First-principles data

compound  method  remark  result
one Sr atom on suspended single-layer 1H-MoTe2 containing one Mo vacancy  RPBE on r2SCAN+rVV10 geometries  not checked against measurements; a trap on the path costs more to leave; leaving the opening costs more  trans-sheet penetration energy barrier measured from the as-landed position 1.30 eV
one Ca adatom on free-standing monolayer 1H-MoS2 with a 21.8° pentagon/heptagon tilt grain boundary (Mo-Mo bonded)  RPBE on r2SCAN+rVV10 geometries  not checked against measurements; the saddle is unconfirmed  trans-sheet penetration energy barrier measured from the as-landed position 5.53 eV
free-standing defect-free h-BN monolayer with one Ta adatom, at 2% biaxial tensile strain  RPBE on r2SCAN+rVV10 geometries  not checked against measurements; assumes that the spin changes freely  trans-sheet penetration energy barrier measured from the as-landed position 3.41 eV
one H atom on free-standing monolayer h-BN with a four-atom hole (one B and its three neighbours)  r2SCAN+rVV10  r2SCAN+rVV10 missed the one such barrier measured; bonds of the sheet break open; only between two bound sites, not for getting free; leaving the opening costs more  energy barrier from its landing spot through the sheet to the opposite side 0.23 eV
one Ta atom on free-standing single-layer trigonal-prismatic (1H) MoS2 with one top-face S vacancy, at 2% biaxial tensile strain  RPBE on r2SCAN+rVV10 geometries  not checked against measurements; from below, a trap on the path costs more to leave; leaving the opening costs more  penetration barrier from above, relative to the landing site 3.00 eV; through-sheet diffusion barrier from below, starting at the landing site 1.69 eV
isolated Pd atom on free-standing monolayer 1H-MoS2 stretched biaxially by 4%, with two closest-spaced S vacancies on opposite faces  r2SCAN+rVV10  not checked against measurements; assumes that the spin changes freely; leaving the opening costs more  trans-sheet penetration energy barrier measured from the as-landed position 1.23 eV
one Nb atom on a free-standing trigonal-prismatic (1H) MoTe2 monolayer missing one Te atom from its upper face  r2SCAN+rVV10  not checked against measurements; the top is a crossing of two electronic states; from below, a trap on the path costs more to leave; assumes that the spin changes freely; leaving the opening costs more  penetration barrier from above, relative to the landing site 3.66 eV; through-sheet diffusion barrier from below, starting at the landing site 0.06 eV
one Sr atom on a free-standing trigonal-prismatic (1H) MoSe2 monolayer missing one Se atom from its upper face  r2SCAN+rVV10  not checked against measurements; assumes that the spin changes freely  penetration barrier from above, relative to the landing site 6.74 eV; through-sheet diffusion barrier from below, starting at the landing site 5.10 eV